Calculated properties

| formula | system | method | remark | energy of the transition state less that on the clean surface, both relative to the gas [eV] |
|---|---|---|---|---|
| reaction N2H4* → NH2NH* + H* on Ru(0001) precovered with 1.3 COD per nm² | 1.59 nm² cell, cod: 1,5-cyclooctadiene | optB88-vdW//rev-vdW-DF2 | the same calculation in rev-vdW-DF2 missed its lab check on clean surfaces' barriers; the clean surface's cell may differ in width | 0.40 |
| CH3CH(CH3)OH* → CH3CH(CH3)O* + H* on EtCp-precovered Rh(111) (1.9 EtCp/nm²) | 1.57 nm² of surface per periodic cell | r2SCAN+rVV10//rev-vdW-DF2 | the same calculation in rev-vdW-DF2 missed its lab check on clean surfaces' barriers; the slab's lower magnetic state isn't used; it binds differently on the clean surface; the clean surface's cell may differ in width | 0.05 |
| reaction MoCp(CO)2(NO)* + O* → MoCp(CO)(NO)* + CO2* on Mo(110) precovered with 4.6 O per nm² | 1.75 nm² of surface per periodic cell | RPBE//rev-vdW-DF2 | the barrier may be too high, as the path starts above the reactants' lowest state; the clean surface's cell may differ in width; the clean surface's value is doubtful | 1.05 |